{"formula": "4H-carborundum", "sg": "P6₃mc, #186", "case": "Si-Mg pair (Si_C–Mg_Si), 4H polytype, charge -1, spin 1/2, on the quasi-cubic site of C and the quasi-cubic site of Si, about C3v symmetry, nucleus: C with 4 Si at 1.87 to 1.89 Å, 5.8 Å from the atom with the most spin, mean of 6 alike", "xc": "r2SCAN on HSE06 geometries", "remark": "in a test radical the isotropic part was over 25% off the all-electron value", "¹³C Fermi contact term a [MHz]": 2.07, "dipolar part of the ¹³C hyperfine interaction, (A∥ − A_iso)/2 [MHz]": 0.36}
{"formula": "diamond (carbon)", "case": "S-S pair (S_C–S_C), charge +1, spin 1/2, about C2h symmetry, nucleus: C with 3 C at 1.47 to 1.55 Å and 1 S at 1.67 Å, 1.67 Å from the atom with the most spin, mean of 2 alike", "xc": "HSE06 hybrid DFT", "¹³C Fermi contact term a [MHz]": -4.93, "dipolar part of the ¹³C hyperfine interaction, (A∥ − A_iso)/2 [MHz]": -0.88, "integrated spin magnetization in the atom's Voronoi volume [electrons]": 0.004, "s-orbital spin population in the atom's PAW sphere [electrons]": -0.001}
{"formula": "c-boron nitride", "case": "vacancy-C pair (V_B–C_B), charge 0, spin 1, about Cs symmetry, nucleus: C with 4 N at 1.40 to 1.53 Å, part of the defect, 4.04 Å from the atom with the most spin", "xc": "DD-PBE0 on HSE06 geometries", "¹³C Fermi contact term a [MHz]": -0.14, "dipolar part of the ¹³C hyperfine interaction, (A∥ − A_iso)/2 [MHz]": 0.39, "integrated spin magnetization in the atom's Voronoi volume [electrons]": 0.000}
{"formula": "monoclinic zirconium(IV) oxide", "case": "Ti-C pair (Ti_Zr–C_O), charge -1, spin 1/2, on the O site with 4 Zr at a mean 2.21 Å, about C1 symmetry, nucleus: C with 1 Ti at 1.99 Å and 3 Zr at 2.26 to 2.35 Å, part of the defect and with the most spin", "xc": "PBEsol on HSE06 geometries", "remark": "this charge is never the stable one", "¹³C Fermi contact term a [MHz]": 33.7, "dipolar part of the ¹³C hyperfine interaction, (A∥ − A_iso)/2 [MHz]": 51.1, "integrated spin magnetization in the atom's Voronoi volume [electrons]": 0.637}